| Compound | Space group | Case | Functional | Remark | Result |
|---|---|---|---|---|---|
| silver copper sulfide (AgCuS) | Cmcm | neutral Cu-on-Ag antisite defect (CuAg), 24-atom cell, from the pure elements | PBEsol+D3(BJ) | doubtful: it includes the strain energy of another functional's geometry | formation energy 0.4 eV |
| (1 0 0) Pb3SSeTe surface | C2/m | 6.5 Å film | HSE06 | - | average nearest-neighbor distance 2.804 Å; vertical distance between the film's topmost and bottommost nuclei 4.665 Å; shortest nearest-neighbor distance 2.527 Å |
| BiPd14Zr | P4/mmm | neutral Pd vacancy (VPd) (site 3 of 5), 32-atom cell | PBEsol | - | DOS near E_F (about ±0.4 eV) 1.034 states/eV per atom |
| (1 1 0) CaSrBa2 surface | P4mm | 6.8 Å film | WC | doubtful | DOS near E_F (about ±0.2 eV) 0.988 states/eV per atom |
| Rb2TcCl6 | Fm-3m | - | PBEsol | - | DOS near E_F (about ±0.4 eV) 0.844 states/eV per atom |
| Al2CuPd | P4/mmm | neutral Cu-on-Pd antisite defect (CuPd), 32-atom cell, from the pure elements | r2SCAN+rVV10 | - | formation energy 1.5 eV |
| (1 0 0) Ti2Te surface | I4/mmm | 8.7 Å film | r2SCAN+SOC | - | DOS near E_F (about ±0.2 eV) 0.910 states/eV per atom |
| Ag2Pt | P-3m1 | - | PBEsol | - | V/N 16 Å3/atom |
| Ba4Zn4P2BiSbO2 | P1 | - | PBEsol | doubtful: it relaxed to a cell whose proportions differ from the given one's by over 8% | directionally averaged hole effective mass (harmonic mean) 0.186 m_0; mixing enthalpy with respect to Cm Ba2Zn2PSbO and Cm Ba2Zn2PBiO 0.424 meV per atom |
| Hf5ScAu8 | Amm2 | - | HSE06 | - | mixing enthalpy with respect to I4/mmm Sc3Au4 and I4/mmm Hf3Au4 33.77 meV per atom |
| Sn2AgPd | P-3m1 | - | mBEEF | - | DOS near E_F (about ±0.2 eV) 0.341 states/eV per atom; average Fermi velocity 10.08 10⁵ m/s |
| scandium(III) telluride (Sc2Te3) | R-3c | - | HSE06 | - | directionally averaged hole effective mass (harmonic mean) 0.176 m_0 |
| In2Sc3YN6 | P2/m | neutral Sc vacancy (VSc) (site 1 of 2), 24-atom cell | HSE06 | - | computed width of the largest electronic gap close to E_F 1.277 eV; computed occupied-unoccupied gap 0.000 eV; net spin magnetisation per cell 2.999 μ_B; largest atomic spin magnetic moment 0.403 μ_B |
| Cu4AgF8 | C2/m | neutral Ag-on-Cu antisite defect (AgCu) (site 1 of 2), 26-atom cell, from the pure elements | r2SCAN | - | formation energy 0.7 eV |
| BiRh9P5 | P1 | middle pair | HISS | - | DOS near E_F (about ±0.4 eV) 0.227 states/eV per atom |
| Pd7AlGe2 | I4/mmm | (100) surface, 8.0 Å film | HISS | - | DOS near E_F (about ±0.2 eV) 0.251 states/eV per atom |
| Y3PbGeSi2 | P-1 | - | vdW-DF-C09 | - | computed band gap 0.0 eV |
| (0 1 0) LaAsS surface | Pnma | 5.9 Å film | r2SCAN | - | work function 4.1 eV |
| Al5As2Sb3 | Cm | (010) surface, 6.3 Å film | HSE12s | - | valence band maximum below the vacuum level 5.5 eV |
| Ta4Cr3 | P6/mmm | neutral Ta vacancy (15-fold site), 28-atom cell, Cr-rich | HSE06 | doubtful: it includes the strain energy of another functional's geometry | formation energy 5.7 eV |
| Ag3Pt5 | C2/m | Ag-site Li (LiAg) (site 1 of 2), 1 in 9 | rev-vdW-DF2 | - | DOS near E_F (about ±0.4 eV) 0.921 states/eV per atom |
| PdSr3 | Cmcm | neutral Pd vacancy (VPd), 24-atom cell | MGGAC | - | DOS near E_F (about ±0.4 eV) 0.793 states/eV per atom |
| Pd3TeS2 | R32 | - | rSCAN | - | DOS near E_F (about ±0.4 eV) 0.556 states/eV per atom |
| (1 1 0) Mg2SeTe surface | I-42d | 8.8 Å film | HSE06 | - | computed band gap 3.4 eV |
| ZrPtSe2Te2 | Cm | - | LDA | - | computed band gap 0.0 eV |
| (11-20) WC-type ZrSe surface | - | 5.3 Å film | HSE06 | - | work function 3.6 eV |
| strontium orthostannate (Sr2SnO4) | P4_2/ncm | Sn-site Lu (LuSn), 1 in 4 | PBEsol | - | net spin magnetisation per cell 1 μ_B; largest atomic spin magnetic moment 0.181 μ_B |
| Pb4CdS5 | Immm | neutral Pb-on-S antisite (site 1 of 3), 30-atom cell | HSE06 | - | computed width of the largest electronic gap close to E_F 0.464 eV; computed occupied-unoccupied gap 0.000 eV |
| MoPAs | C2/m | (110) surface, 11.8 Å film | HSE06 | - | work function 4.8 eV |
| Hg8Cd2S5Se5 | Cm | - | PBEsol | - | enthalpy of formation -0.3 eV atom⁻¹ |
| (0001) Zn6IrCa2 surface | P-3m1 | 11.9 Å film | r2SCAN | doubtful | DOS near E_F (about ±0.2 eV) 0.439 states/eV per atom |
| Au2Nb | P6/mmm | Nb-site Pd (PdNb), 1 in 9 | HSE06 | doubtful | substitutional energy 0.7 eV |